First-principles data

Within RPBE//r2SCAN+rVV10, amorphous HfO2 with an initial OH coverage of 6.7 nm⁻², after substitution of 3.3 OH/nm² by F (1.20 nm² surface cell) (remark: a rebuilt layer, which a real surface needn't reach; one patch of a glass that a learned potential made) is found to have an E_vac(modified) − E_vac(unmodified), each relative to the potential deep in the slab of 1.11 eV.
Within r2SCAN+rVV10, a rearranged form of amorphous Si3N4 with F and NH, after replacing 3.4 N per nm² by 3 F each (1.16 nm² surface cell) (remark: a rebuilt layer, which a real surface needn't reach; one patch of a glass that a learned potential made) is found to have an E_vac(modified) − E_vac(unmodified), each relative to the potential deep in the slab of 0.72 eV.
Within r2SCAN+rVV10, H-terminated Si(111) (one H per top Si atom) with 10.4 H per nm² additionally adsorbed (1.15 nm² surface cell) (remark: a rebuilt layer, which a real surface needn't reach; this method missed its lab check on level shifts) is found to have an E_vac(modified) − E_vac(unmodified), each relative to the potential deep in the slab of -0.03 eV.
Within rev-vdW-DF2//r2SCAN+rVV10, the initially clean wurtzite ZnO(10-10) surface after adsorption of 8.9 HBr molecules per nm² (1.34 nm² surface cell) (remark: a rebuilt layer, which a real surface needn't reach) is found to have an E_vac(modified) − E_vac(unmodified), each relative to the potential deep in the slab of 1.19 eV.
Within HSE06//r2SCAN+rVV10, hydroxylated α-Al2O3(0001), with 15.3 bridging OH per nm², after replacing 15.3 OH per nm² by F (1.37 nm² cell) is found to have an E_vac(modified) − E_vac(unmodified), each relative to the potential deep in the slab of 3.57 eV.
hydroxyl-terminated bixbyite In2O3(111) (3.4 bridging OH nm⁻²) with an additional 2.3 HF nm⁻² adsorbed (1.78 nm² surface cell) was studied in rev-vdW-DF2//r2SCAN+rVV10 (remark: a rebuilt layer, which a real surface needn't reach), where its E_vac(modified) − E_vac(unmodified), each relative to the potential deep in the slab equals 1.10 eV.
Within RPBE//r2SCAN+rVV10, HCl-covered hydroxylated anatase TiO2(001) (terminal OH density 4.7 nm⁻², HCl coverage 1.6 nm⁻²) (1.28 nm² surface cell) is found to have an E_vac(modified) − E_vac(unmodified), each relative to the potential deep in the slab of -0.10 eV.
initially clean monoclinic ZrO2(-111) with 10.5 HF per nm² adsorbed (1.33 nm² surface cell) was studied in rev-vdW-DF2//r2SCAN+rVV10 (remark: a rebuilt layer, which a real surface needn't reach), where its E_vac(modified) − E_vac(unmodified), each relative to the potential deep in the slab equals 0.11 eV.